DFT results

monoclinic Cs₂Mg₃VF₁₂ (No. 12) was studied in r2SCAN+U, where its average volume per atom equals 15.3 Å³ per atom.

cubic Ag₃TaS₄ (No. 215) was studied in r2SCAN+rVV10, where its average volume per atom equals 27.2 Å³ per atom.

Within r2SCAN+U+rVV10, CoTiI6 (C2/m) is found to have an average volume per atom of 35.6 Å³ per atom.

Within r2SCAN, tetragonal SrFeCoGe₂ (No. 119) is found to have an average volume per atom of 18.4 Å³ per atom.

Within r2SCAN+U, rhombohedral UNpO₄ (No. 166) is found to have an average volume per atom of 13.5 Å³ per atom.

Within r2SCAN+rVV10, monoclinic C₁₁H₁₆BNO₄ (No. 4) is found to have an average volume per atom of 8.7 Å³ per atom.

Within r2SCAN, tetragonal La₂YIr₄Ge₃ (No. 115) is found to have an average volume per atom of 19.9 Å³ per atom.

Within r2SCAN, tetragonal BaLa₈Co₄ (No. 87) is found to have an average volume per atom of 31.9 Å³ per atom.

triclinic Ba(NH₃)₂S₂ (No. 2) was studied in r2SCAN+rVV10, where its average volume per atom equals 12.9 Å³ per atom.

Within r2SCAN+rVV10, rhombohedral V₂CTe₂ (No. 166) is found to have an average volume per atom of 17.8 Å³ per atom.

Within r2SCAN, orthorhombic VCrFe₂ (No. 35) is found to have an average volume per atom of 11.8 Å³ per atom.

Within r2SCAN, monoclinic Ce₆PSe₃S₂ (No. 12) is found to have an average volume per atom of 26.3 Å³ per atom.